## cubic B4PN3 (P-43m)
HSE06@PBE results
calculated band gap: 2.80 eV

## orthorhombic TiIrSi2 (Pmc2_1), (010) surface plane, 9.3-Å-thick slab
r²SCAN results
calculated band gap: 0.00 eV

## orthorhombic CaPbTi2O6 (Pmm2)
r²SCAN results
calculated band gap: 2.82 eV

## 3R-niobium disulphide
rev-vdW-DF2 results
calculated band gap: 0.00 eV
expt.: NbS2 (2H, P63/mmc): band gap = 0 eV (a metal, no gap)

## monoclinic Ti2ZrSe4Te2 (C2/m)
rev-vdW-DF2 results
calculated band gap: 0.00 eV

## tetragonal Ni5Li4Ga (P4/m), (110) surface plane, 17.5-Å-thick slab
GGA-PBE results
calculated band gap: 0.00 eV

## orthorhombic TaMoS4 (Pmmn)
GGA-PBE results
calculated band gap: 0.00 eV

## SnSiC2 (P3m1)
HSE06@PBE results
calculated band gap: 2.09 eV

## orthorhombic PtCuAl4 (Cmme), (110) surface plane, 8.9-Å-thick slab
r²SCAN results
calculated band gap: 0.00 eV

## NiAs-type zirconium monotelluride, (11-20) surface plane, 5.6-Å-thick slab
GGA-PBE results
calculated band gap: 0.00 eV

## MgAg2, (001) film, film thickness ca. 10 Å, {0001} surface in the underlying hexagonal setting, Sn substitution at the outermost Ag positions
r2SCAN+D3(BJ) results
calculated band gap: 0.00 eV

## tetragonal SrCaTi2O6 (I-42m)
GGA-PBE results
calculated band gap: 2.23 eV